DFT results

Compound & Space group & Theory & Result \\
\hline
ordered YTe$_{0.5}$Se$_{0.5}$ & No. 160 & DFT-PBEsol & volume 25.5 Å³ per atom \\
AlB$_{10}$La$_{2}$ & No. 119 & DFT-r2SCAN & formation energy -0.56 eV per atom \\